Calculated properties

Calculations on a surface Zn atom (bonded to H and 3 O; 1.6 Å below the adsorbate-free surface's top heavy atom) beside intact adsorbed SiH3(NiPr2) on pristine surface of amorphous InGaZnO4 (surface coverage 0.86 nm⁻²) with HSE06 ΔSCF on r2SCAN+rVV10 geometries (remark: its lab check passed, but had no case like this; one small patch, and a learned potential made the glass; partly dissociated, with a bond stretched by over 18%; at best metastable, as a reacted form is lower; a bond of the surface opens) yield a Zn 2p3/2 CLS relative to the substrate component of 0.07 eV.